Formula  Symmetry  System  Functional  Remark  Result
tetragonal Fe2 Ge1(0 0 1)  I4/mmm, no. 139  11.6 Å thick film  PBEsol  -  density of states within about 0.2 eV of the Fermi level 0.894 states/eV per atom; spin polarisation near the Fermi level -50.36 %; largest spin moment on one atom 2.343 μB
orthorhombic Co4 Ni1 Ru1(1 1 0)  Amm2, no. 38  4.3 Å thick film  HSE06  -  density of states within about 0.2 eV of the Fermi level 0.212 states/eV per atom; spin polarisation near the Fermi level 15.23 %; largest spin moment on one atom 2.296 μB
rhombohedral Al(11-20)  R-3m, no. 166  11.4 Å thick film  HSE06  doubtful  density of states within about 0.2 eV of the Fermi level 0.329 states/eV per atom
orthorhombic La1 S1 Te2  Cmcm, no. 63  nanosheet, number of layers: 2  optB88-vdW  -  density of states within about 0.2 eV of the Fermi level 0.186 states/eV per atom
orthorhombic Al1 Pd2 Sr2(1 0 0)  Fdd2, no. 43  10.2 Å thick film  optB88-vdW  -  density of states within about 0.2 eV of the Fermi level 0.697 states/eV per atom
Ni5Ge  -  (100) film, about 11 Å thick, with Pd for the outermost Ni  PBEsol  -  density of states within about 0.2 eV of the Fermi level 1.147 states/eV per atom; spin polarisation near the Fermi level -34.63 %; largest spin moment on one atom 0.304 μB
Co5 Ta4  -  thin film exposing the (100) face, around 12 Å thick, {110} surface in the parent cubic setting, substitutional Rh on the outermost Co sites  HSE06  -  density of states within about 0.2 eV of the Fermi level 0.384 states/eV per atom
monoclinic P4 W1  C2/c, no. 15  -  PBEsol  -  density of states within about 0.2 eV of the Fermi level 0.111 states/eV per atom; shear modulus (Hill average) 101.1 GPa; Young's modulus (Hill average) 248.8 GPa; Poisson's ratio (Hill average) 0.231; longitudinal speed of sound in a polycrystal 6.720 km/s; transverse speed of sound in a polycrystal 3.977 km/s